[DFT-r2SCAN] tetragonal BaPd4Sn2 [I4/mcm, #140]: bandwidth of hyperbolic dispersion = 0.00 eV, mean imaginary dielectric constant ε₂ due to interband transitions at wavelengths of 800 to 2500 nm = 30
[DFT-r2SCAN] triclinic lithium pertechnetate [P-1, #2]: energy above hull (E_hull) = 0.0 meV/atom, energy of cohesion = 4.99 eV atom⁻¹, ρ = 3.30 g/cm3